Simulation summary

r²SCAN-D4/SMD//B3LYP-D4 predicts that the aqueous oxidation of the Si-Si bond of Si(OSiH3)(SiH3)2-SiH3 (a cluster model of silicon under its native oxide) by peracetic acid (3 further explicit waters, etchant at 1 mol/L, multistep oxidation) (remark: this method missed its lab check; the change with temperature is unreliable) has a log10 of the Eyring rate per bond in s⁻¹ (80 °C, 1 mol/L of etchant) of 2.0. r²SCAN-D4/SMD//B3LYP-D4 gives the aqueous cleavage of the Si-O bond of Si(OH)3-OH by HF2⁻ (1 further explicit water, etchant at 1 mol/L, associative path) (remark: this method missed its lab check; the change with temperature is unreliable; with so few waters the separated reactants lie too high, so the etchant seems too reactive) a log10 of the Eyring rate per bond in s⁻¹ (80 °C, 1 mol/L of etchant) of 6.2. r²SCAN-D4/SMD//B3LYP-D4 gives the aqueous cleavage of the Si-O bond of Si(NHSiH3)(OSiH3)(OH)-OSiH3 (a cluster model of silicon oxynitride) by HF with H3O⁺ (3 further explicit waters, etchant at 1 mol/L, its parts already together, associative path) (remark: this method missed its lab check; the change with temperature is unreliable) a log10 of the Eyring rate per bond in s⁻¹ (80 °C, 1 mol/L of preassociated etchant) of 5.3. ωB97M-V/C-PCM//B3LYP-D4 gives the aqueous cleavage of the Si-N bond of Si(NH2)2F-NHSiH3 (a cluster model of silicon nitride) by OH⁻ (3 further explicit waters, etchant at 1 mol/L, associative path) (remark: this method missed its lab check; the change with temperature is unreliable; ωB97M-V's Si-N barriers are far below those from measured etch rates) a log10 of the Eyring rate per bond in s⁻¹ (80 °C, 1 mol/L of etchant) of 3.8. ωB97M-V/C-PCM//B3LYP-D4 predicts that the aqueous cleavage of the Sc-O bond of ScF2(H2O)-OSc(OH)2(H2O) (a cluster model of Sc2O3) by HF (3 further explicit waters, etchant at 1 mol/L, a path on which the metal first binds the new group) (remark: this method missed its lab check; the change with temperature is unreliable; rough, as its top isn't a saddle; the metal has fewer neighbors than in many solids, so may react far more easily than its film; the metal may hold too few waters; ωB97M-V's barriers on metals are below measured ones; forms with a further bridge, which can be much lower, were left out) has a log10 of the Eyring rate per bond in s⁻¹ (80 °C, 1 mol/L of etchant) of 3.2. LC-ωPBE-D3(BJ)/SMD//B3LYP-D4 gives the cleavage of the Zr–O bond by HF in water for the Zr(OH)2F-OZr(OH)3 cluster model of ZrO2 (3 further explicit waters, etchant at 1 mol/L, a path on which the metal first binds the new group) (remark: this method missed its lab check; the change with temperature is unreliable; another path, with a much lower barrier, may be taken instead; the metal has fewer neighbors than in many solids, so may react far more easily than its film; the metal may hold too few waters; ωB97M-V's barriers on metals are below measured ones; forms with a further bridge, which can be much lower, were left out) a log10 of the Eyring rate per bond in s⁻¹ (80 °C, 1 mol/L of etchant) of 7.6. LC-ωPBE-D3(BJ)/SMD//B3LYP-D4 predicts that water-induced Si–O bond scission in aqueous Si(OSiH3)2F-OSiH3 (a molecular model of SiO2) (3 further explicit waters, in pure water, associative path) (remark: this method missed its lab check; the change with temperature is unreliable) has a log10 of the Eyring rate per bond in s⁻¹ (80 °C, in pure water) of 2.1 and a log10 of the Eyring rate per bond in s⁻¹ (160 °C, in pure water) of 2.2. DLPNO-CCSD(T)/CBS//B3LYP-D4 plus ωB97M-V/SMD solvation gives Si-Si scission by HF2⁻(aq) (Si model cluster: SiH2(OH)-SiH3) (3 further explicit waters, etchant at 1 mol/L, associative path) (remark: this method missed its lab check; the change with temperature is unreliable) a log10 of the Eyring rate per bond in s⁻¹ (80 °C, 1 mol/L of etchant) of 1.0. PBE0-D3(BJ)/SMD//B3LYP-D4 predicts that neutral aqueous hydrolysis of the Si-O bond in the HSQ model cluster SiH(OH)2-OSiH3 (3 further explicit waters, in pure water, associative path) (remark: this method missed its lab check; the change with temperature is unreliable) has a log10 of the Eyring rate per bond in s⁻¹ (80 °C, in pure water) of 0.2 and a log10 of the Eyring rate per bond in s⁻¹ (160 °C, in pure water) of 0.9. r²SCAN-D4/SMD//B3LYP-D4 predicts that the aqueous cleavage of the Si-N bond of Si(NHSiH3)3-NH2 (a cluster model of silicon nitride) by water (helped by NH3) (3 further explicit waters, etchant at 1 mol/L, associative path) (remark: this method missed its lab check; the change with temperature is unreliable; ωB97M-V's Si-N barriers are far below those from measured etch rates) has a log10 of the Eyring rate per bond in s⁻¹ (80 °C, 1 mol/L of etchant) of 2.8. ωB97M-V/C-PCM//B3LYP-D4 predicts that the aqueous cleavage of the Ga-P bond of Ga(OH)2(H2O)-PH2 (a cluster model of GaP) by HCl (3 further explicit waters, etchant at 1 mol/L, its parts already together, a path on which the metal first binds the new group) (remark: this method missed its lab check; the change with temperature is unreliable; the metal has fewer neighbors than in many solids, so may react far more easily than its film; the metal may hold too few waters; ωB97M-V's barriers on metals are below measured ones) has a log10 of the Eyring rate per bond in s⁻¹ (80 °C, 1 mol/L of preassociated etchant) of 1.9. ωB97M-V/C-PCM//B3LYP-D4 predicts that the aqueous HF + H3O⁺ etch step on SiN_x (cage cluster Si4(NH)6, Si-N bond broken at corner Si(OH)-NH, other corners H-passivated) (3 further explicit waters, etchant at 1 mol/L, its parts already together, direct path with no adduct) (remark: this method missed its lab check; the change with temperature is unreliable; ωB97M-V's Si-N barriers are far below those from measured etch rates) has a log10 of the Eyring rate per bond in s⁻¹ (80 °C, 1 mol/L of preassociated etchant) of 10.8. PBE0-D3(BJ)/SMD//B3LYP-D4 predicts that the splitting of Hf(OH)3-OHf(OH)3 (HfO2 model cluster) at the Hf–O bond by H2O2 (its O–O bond remaining unbroken) under aqueous conditions (3 further explicit waters, etchant at 1 mol/L, a path on which the metal first binds the new group) (remark: this method missed its lab check; the change with temperature is unreliable; the metal has fewer neighbors than in many solids, so may react far more easily than its film; the metal may hold too few waters; ωB97M-V's barriers on metals are below measured ones; forms with a further bridge, which can be much lower, were left out) has a log10 of the Eyring rate per bond in s⁻¹ (80 °C, 1 mol/L of etchant) of 5.7. r²SCAN-D4/SMD//B3LYP-D4 predicts that the cleavage of the Ga–N bond by HBr in water for the Ga(OH)2(H2O)-NH2 cluster model of GaN (3 further explicit waters, etchant at 1 mol/L, its parts already together, a path on which the metal first binds the new group) (remark: this method missed its lab check; the change with temperature is unreliable; the metal has fewer neighbors than in many solids, so may react far more easily than its film; the metal may hold too few waters; ωB97M-V's barriers on metals are below measured ones) has a log10 of the Eyring rate per bond in s⁻¹ (80 °C, 1 mol/L of preassociated etchant) of 7.4. PBE0-D3(BJ)/SMD//B3LYP-D4 gives the oxidative attack of aqueous HO2⁻ on the Ge–Si bond of the GeH2(OH)–SiH3 cluster model of SiGe (3 further explicit waters, etchant at 1 mol/L, multistep oxidation) (remark: this method missed its lab check; the change with temperature is unreliable; ωB97M-V's barriers for Ge and SiGe are far above those from measured etch rates) a log10 of the Eyring rate per bond in s⁻¹ (80 °C, 1 mol/L of etchant) of 7.1. r²SCAN-D4/SMD//B3LYP-D4 gives H3PO4-assisted hydrolysis of the Si–O bond in the SiO2 cluster model Si(OH)3-OSi(OH)3 in aqueous solution (3 further explicit waters, etchant at 1 mol/L, associative path) (remark: this method missed its lab check; the change with temperature is unreliable; a lower path may exist) a log10 of the Eyring rate per bond in s⁻¹ (80 °C, 1 mol/L of etchant) of -0.6 and a log10 of the Eyring rate per bond in s⁻¹ (160 °C, 1 mol/L of etchant) of -0.3. PBE0-D3(BJ)/SMD//B3LYP-D4 gives the aqueous cleavage of the Si-Si bond of SiH(OH)-SiH2 in the ring SiH(OH)(SiH2)4 (a cluster model of amorphous silicon) by HF (3 further explicit waters, etchant at 1 mol/L, associative path) (remark: this method missed its lab check; the change with temperature is unreliable) a log10 of the Eyring rate per bond in s⁻¹ (80 °C, 1 mol/L of etchant) of 0.6. ωB97M-V/C-PCM//B3LYP-D4 predicts that the aqueous cleavage of the Si-O bond of Si(OPO(OH)2)(OSiH3)2-OSiH3 (a cluster model of SiO2) by HF (3 further explicit waters, etchant at 1 mol/L, associative path) (remark: this method missed its lab check; the change with temperature is unreliable) has a log10 of the Eyring rate per bond in s⁻¹ (80 °C, 1 mol/L of etchant) of 5.6. r²SCAN-D4/SMD//B3LYP-D4 gives acid hydrolysis of the Al–As bond in the AlAs cluster model AlCl2(H2O)-AsH2 by aqueous H3O⁺ (3 further explicit waters, etchant at 1 mol/L, hydrolysis) (remark: this method missed its lab check; the change with temperature is unreliable; the metal has fewer neighbors than in many solids, so may react far more easily than its film; the metal may hold too few waters; ωB97M-V's barriers on metals are below measured ones) a log10 of the Eyring rate per bond in s⁻¹ (80 °C, 1 mol/L of etchant) of 7.3 and a log10 of the Eyring rate per bond in s⁻¹ (160 °C, 1 mol/L of etchant) of 6.4. LC-ωPBE-D3(BJ)/SMD//B3LYP-D4 predicts that the aqueous cleavage of the Si-N bond of Si(NHSiH3)(OSiH3)(OH)-NHSiH3 (a cluster model of silicon oxynitride) by acid hydrolysis with H3O⁺ (3 further explicit waters, etchant at 1 mol/L, associative path) (remark: this method missed its lab check; the change with temperature is unreliable; ωB97M-V's Si-N barriers are far below those from measured etch rates) has a log10 of the Eyring rate per bond in s⁻¹ (80 °C, 1 mol/L of etchant) of 3.7 and a log10 of the Eyring rate per bond in s⁻¹ (160 °C, 1 mol/L of etchant) of 3.2. ωB97M-V/C-PCM//B3LYP-D4 gives F⁻-induced Si–N bond scission in Si(NH2)2F-NHSiH3 (a cluster representing silicon nitride) in water (3 further explicit waters, etchant at 1 mol/L, associative path) (remark: this method missed its lab check; the change with temperature is unreliable; ωB97M-V's Si-N barriers are far below those from measured etch rates) a log10 of the Eyring rate per bond in s⁻¹ (80 °C, 1 mol/L of etchant) of 0.6. r²SCAN-D4/SMD//B3LYP-D4 gives the reaction in which two HF molecules split the Si–O bond of Si(CH3)(OH)2–OSiH3 (a cluster model of a low-dielectric-constant organosilicate) in water (3 further explicit waters, etchant at 1 mol/L, its parts already together, associative path) (remark: this method missed its lab check; the change with temperature is unreliable) a log10 of the Eyring rate per bond in s⁻¹ (80 °C, 1 mol/L of preassociated etchant) of 1.5. ωB97M-V/C-PCM//B3LYP-D4 gives the aqueous cleavage of the Si-N bond of Si(NH2)2-NH in the ring Si(NH2)2NH(SiH2NH)2 (a cluster model of silicon nitride) by F⁻ (3 further explicit waters, etchant at 1 mol/L, associative path) (remark: this method missed its lab check; the change with temperature is unreliable; ωB97M-V's Si-N barriers are far below those from measured etch rates) a log10 of the Eyring rate per bond in s⁻¹ (80 °C, 1 mol/L of etchant) of -1.4. LC-ωPBE-D3(BJ)/SMD//B3LYP-D4 predicts that the aqueous cleavage of the Ge-S bond of Ge(OH)3-SGeH3 (a cluster model of sulfur-passivated germanium) by F⁻ (3 further explicit waters, etchant at 1 mol/L, associative path) (remark: this method missed its lab check; the change with temperature is unreliable) has a log10 of the Eyring rate per bond in s⁻¹ (80 °C, 1 mol/L of etchant) of 2.6.